{"compound": "amorphous SiO2 with 4.1 OH per nm²", "system": "band of the O-H stretch of OH bonded to Si (2 modes per cell) at the reacting site before the step O-H* + Si(nPr)(OMe)3 → O-Si(OMe)3* + C3H8, 1.5 nm² cell", "method": "r2SCAN+rVV10", "remark": "one small patch, and a learned potential made the glass", "mean length of the stretching bonds [Å]": 0.959, "Cartesian force constant between the bond's two atoms (along the bond) [eV/Å²]": 50.8}